DFT results

gas-phase proton-transfer reaction Sn(CH₃)₄ + CH₃SH → Sn(CH₃S)(CH₃)₃ + CH₄ by ωB97X-D3(BJ) -> Sn-S distance (new bond in the first product) 2.39 Å, Sn-S Mayer bond order (new bond in the first product) 0.97, Hirshfeld charge on the Sn in the first product 0.49 e, H-C distance (new bond in the second product) 1.10 Å, H-C Mayer bond order (new bond in the second product) 1.00